According to LDA, the 8-formula-unit anatase TiO2 cell containing 1 Er_Ti and 1 F_O (single-domain Cm phase, lowest-energy configuration sampled, clamped at its stress-free lattice, 0 K, parent anatase axes ordered a ≤ b) (remark: the same calculation in r2SCAN+rVV10 missed its lab check; functionals disagree over twofold along one direction; functionals disagree on whether it's polar; the cell is polar, so this may be a frozen ferroelectric's response) has a mean static permittivity of 48.2, a static permittivity along a of 36.6, a static permittivity along b of 85.0 and a static permittivity along c of 22.9. At the r2SCAN+rVV10 with PBEsol's Born charges and ε∞ level, Ruddlesden-Popper-type Ba2HfO4 (single-domain (001) film, +2% epitaxial strain, I4/mmm phase, parent Ruddlesden-Popper axes a ≤ b, T = 0 K, fixed strain) (remark: not checked against measurements; functionals give different space groups) shows a mean static permittivity of 39.9, a static permittivity normal to the film of 16.8, a static permittivity along a of 51.4, a static permittivity along b of 51.4 and a static permittivity along c of 16.8. According to HSE, polar orthorhombic (Pca21) HfO2 with Mo on 12.5% of the cation sites and compensating vacancies on 6.25% of the cation sites (stress-free, one quasi-random Hf26Mo4O64 cell) has a mean static permittivity (at fixed strain) of 24.8, a static permittivity along the long axis a (at fixed strain) of 20.6, a static permittivity along b (at fixed strain) of 27.1 and a static permittivity along the polar axis c (at fixed strain) of 26.5. According to GGA-PBEsol, Lu-doped polar orthorhombic HfO2 (Pca2₁) with Lu on 12.5% of cation sites and charge-compensating vacancies on 3.12% of O sites (zero stress, one Hf28Lu4O62 special quasirandom structure (SQS)) has a mean static permittivity (at fixed strain) of 23.6, a static permittivity along the long axis a (at fixed strain) of 20.1, a static permittivity along b (at fixed strain) of 23.7 and a static permittivity along the polar axis c (at fixed strain) of 27.0. According to LDA, rutile TiO2 with 1 Pb for Ti and 2 Ta for Ti in 8 formula units (lowest arrangement found, stress-free, space group Cm, the ideal rutile cell's axes a ≤ b, single domain at 0 K and fixed strain) (remark: the same calculation in r2SCAN+rVV10 missed its lab check; the cell is polar, so this may be a frozen ferroelectric's response; undoped rutile TiO2 comes out much too soft) has a mean static permittivity of 34.8, a static permittivity along a of 30.9, a static permittivity along b of 30.9 and a static permittivity along c of 42.8. According to r2SCAN+rVV10, monoclinic (P21/c) ZrO2 with Sr on 6.25% of the cation sites and compensating vacancies on 3.12% of the O sites (clamped to the polar phase's (001) plane at 0% biaxial strain, in its own lowest orientation, one quasi-random Zr30Sr2O62 cell) (remark: not checked against measurements) has a mean static permittivity (at fixed strain) of 20.0, a static permittivity normal to the film (at fixed strain, with its long axis along the film's normal and its twofold axis in the film's plane) of 17.0, a mean optical permittivity of 4.79, a lowest principal static permittivity (at fixed strain) of 16.9, a middle principal static permittivity (at fixed strain) of 21.2 and a highest principal static permittivity (at fixed strain) of 21.8. At the LDA level, polar orthorhombic (Pca21) ZrO2 with uncompensated vacancies on 1.56% of the O sites ((111) film at +2% biaxial strain, Zr32O63 cell) (remark: not checked against measurements) shows a mean static permittivity (at fixed strain) of 26.9, a static permittivity normal to the film (at fixed strain) of 26.0, a mean optical permittivity of 5.79, a static permittivity along the long axis a (at fixed strain) of 22.7, a static permittivity along b (at fixed strain) of 29.2 and a static permittivity along the polar axis c (at fixed strain) of 28.9. At the HSE level, monoclinic (P21/c) ZrO2 with In on 6.25% of the cation sites and Nb on 6.25% of the cation sites (stress-free, one quasi-random Zr28In2Nb2O64 cell) shows a mean static permittivity (at fixed strain) of 20.2, a lowest principal static permittivity (at fixed strain) of 16.6, a middle principal static permittivity (at fixed strain) of 21.2 and a highest principal static permittivity (at fixed strain) of 22.9.